DFT results

InGaZnO4 (amorphous), O atom (neighbours Zn at 2.09 Å (which has 5 O), Ga at 2.11 Å (5 O), In at 2.14 Å (5 O), In at 2.18 Å (5 O)), defect-free, quenched sample 2; LAK ΔSCF on r²SCAN geometries (remark: not checked against measurements; a learned potential made the glass); O 1s binding energy relative to the average for oxygen in the defect-free film -0.34 eV